DFT results

crystal  symmetry  method  result
Ca2Cu4Ga3Pd  P-4m2  r2SCAN  electrons per atom (filled shells, Pd 4d) 9.5; band centre from the Fermi level (filled shells, Pd 4d) -3.01 eV; electrons per atom (filled shells, Cu 3d) 9.7; band centre from the Fermi level (filled shells, Cu 3d) -3.23 eV; electrons per atom (filled shells, Ga 4s) 1.5; band centre from the Fermi level (filled shells, Ga 4s) -6.42 eV
BiInO3  C2/c  r2SCAN  electrons per atom (filled shells, Bi 6s) 1.7; band centre from the valence band top (filled shells, Bi 6s) -8.01 eV; electrons per atom (filled shells, Bi 6p) 1.4; band centre from the valence band top (filled shells, Bi 6p) -2.91 eV; electrons per atom (filled shells, In 5s) 0.6; band centre from the valence band top (filled shells, In 5s) -4.87 eV
Ac2CdO8Os  P-1  r2SCAN  electrons per atom (filled shells, Os 5d) 4.6; band centre from the valence band top (filled shells, Os 5d) -5.66 eV; electrons per atom (filled shells, O 2p) 4.7; band centre from the valence band top (filled shells, O 2p) -2.06 eV
Li2C2N8·2H2O  P-1  r²SCAN+rVV10  electrons per atom (filled shells, H 1s) 0.4; band centre from the valence band top (filled shells, H 1s) -6.54 eV
FeO8P2V  P1  r²SCAN+U  electrons per atom (filled shells, O 2p) 5.0; band centre from the valence band top (filled shells, O 2p) -4.67 eV
Li2Mn3GaO8  C2/m  r²SCAN+U  electrons per atom (filled shells, Mn 3d) 4.8; band centre from the valence band top (filled shells, Mn 3d) -4.81 eV; electrons per atom (filled shells, Ga 4s) 0.5; band centre from the valence band top (filled shells, Ga 4s) -6.93 eV; electrons per atom (filled shells, Ga 4p) 0.7; band centre from the valence band top (filled shells, Ga 4p) -5.39 eV
LaCo2B2  I4/mmm  r2SCAN  electrons per atom (filled shells, La 5d) 2.1; band centre from the Fermi level (filled shells, La 5d) -2.91 eV; electrons per atom (filled shells, La 4f) 0.2; band centre from the Fermi level (filled shells, La 4f) -2.02 eV; electrons per atom (filled shells, Co 3d) 7.8; band centre from the Fermi level (filled shells, Co 3d) -2.31 eV
Al2La3Sn4  C2/m  r2SCAN  electrons per atom (filled shells, Sn 5s) 1.3; band centre from the Fermi level (filled shells, Sn 5s) -8.21 eV; electrons per atom (filled shells, Sn 5p) 2.7; band centre from the Fermi level (filled shells, Sn 5p) -3.15 eV